Calculated properties

Cu2MgSiSeS3 in Cm, Mn_Mg, under the most favorable growth conditions for the defect by r²SCAN with HSE06 band edges -> formation energy with Fermi level in mid gap -0.02 eV
kyanite (Al2SiO5) in P-1, Ti on Al's site, site 2i at 0.45 0.7 0.7, in the growth that favours it most by r²SCAN with HSE06 band edges -> formation energy with Fermi level in mid gap 0.49 eV
Ba4O3 in P-43m, F_O, under the most favorable growth conditions for the defect by r²SCAN+rVV10 with HSE06 band edges -> formation energy with Fermi level in mid gap 0.22 eV
Sr3ZnPtO6 in R-3c, Pt on Zn's site, in the growth that favours it most by r²SCAN with HSE06 band edges -> formation energy with Fermi level in mid gap 0.32 eV
GeNb2O6 in Cc, W_Nb, Wyck. 4a, frac. coords. 0.33 0.26 0.02, most defect-favoring growth limit by r²SCAN with HSE06 band edges (remark: further charges may be stable) -> formation energy with Fermi level in mid gap -0.06 eV
wurtzite BeSe, Mn_Be, under the most favorable growth conditions for the defect by r²SCAN with HSE06 band edges (remark: further charges may be stable) -> formation energy with Fermi level in mid gap 0.64 eV
Sr2TaN3 in C2/c, W_Ta, under the most favorable growth conditions for the defect by r²SCAN with HSE06 band edges -> formation energy with Fermi level in mid gap -0.36 eV
InVO4 in Cmcm, Si on V's site, in the growth that favours it most by r²SCAN with HSE06 band edges (remark: further charges may be stable) -> formation energy with Fermi level in mid gap 1.41 eV
Sc2TeSe2 in Immm, Mn_Sc, under the most favorable growth conditions for the defect by r²SCAN+rVV10 with HSE06 band edges -> formation energy with Fermi level in mid gap 0.55 eV
BaTi2F10 in C2/c, Y_Ba, under the most favorable growth conditions for the defect by r²SCAN with HSE06 band edges (remark: further charges may be stable) -> formation energy with Fermi level in mid gap -0.60 eV
La3AlO6 in Cmc21, Pr_La, Wyck. 4a, frac. coords. 0 0.11 0, most defect-favoring growth limit by r²SCAN with HSE06 band edges -> formation energy with Fermi level in mid gap 0.00 eV
scheelite ZrGeO4, Nb_Zr, under the most favorable growth conditions for the defect by r²SCAN with HSE06 band edges -> formation energy with Fermi level in mid gap 0.06 eV
Ruddlesden–Popper Ba3Zr2O7, Cl_O, 4e (0, 0, 0.31), under optimal growth conditions for forming this defect by r²SCAN with HSE06 band edges (remark: further charges may be stable) -> formation energy with Fermi level in mid gap -0.34 eV
Ba3Ca2Si2N6 in C2/c, Ca_Ba, 4e (0, 0.1, 0.25), under optimal growth conditions for forming this defect by r²SCAN with HSE06 band edges -> formation energy with Fermi level in mid gap 0.32 eV
Nb2O2(SO4)3 in Pna21, Mo_Nb, Wyck. 4a, frac. coords. 0.06 0.12 0, most defect-favoring growth limit by r²SCAN with HSE06 band edges (remark: Its formation energy is below zero at every Fermi level, so either the crystal takes up this defect in bulk, or a competing phase that would limit it isn't listed) -> formation energy with Fermi level in mid gap -0.25 eV
Y2ScN3 in P-3m1, Sc_Y, under the most favorable growth conditions for the defect by r²SCAN with HSE06 band edges -> formation energy with Fermi level in mid gap 0.23 eV
Ba2LaNbO6 in C2/m, Ti on Nb's site, in the growth that favours it most by r²SCAN with HSE06 band edges -> formation energy with Fermi level in mid gap 0.40 eV
BiTa7O19 in P-6c2, Ta_Bi, under the most favorable growth conditions for the defect by r²SCAN with HSE06 band edges -> formation energy with Fermi level in mid gap 0.70 eV
Bi2Ge3O9 in P63/m, Pb_Bi, under the most favorable growth conditions for the defect by r²SCAN with HSE06 band edges -> formation energy with Fermi level in mid gap 0.31 eV
α-GaPO4, Mg_Ga, under the most favorable growth conditions for the defect by r²SCAN with HSE06 band edges (remark: further charges may be stable) -> formation energy with Fermi level in mid gap 0.75 eV
La5O2NS4 in C2/m, O_S, 4i, frac. coords. 0.34 0 0.76, growth conditions minimizing the defect's E_form by r²SCAN with HSE06 band edges (remark: further charges may be stable) -> formation energy with Fermi level in mid gap 0.66 eV
Ba2ZnGe2O7 in P-421m, Al_Ge, under the most favorable growth conditions for the defect by r²SCAN with HSE06 band edges -> formation energy with Fermi level in mid gap 0.77 eV
SrZrF6 in Cmme, Zr_i, under the most favorable growth conditions for the defect by r²SCAN with HSE06 band edges (remark: further charges may be stable) -> formation energy with Fermi level in mid gap -2.25 eV
LiNbO3-type ZnTiO3 in R3c, Li_Zn, under the most favorable growth conditions for the defect by r²SCAN with HSE06 band edges -> formation energy with Fermi level in mid gap 0.10 eV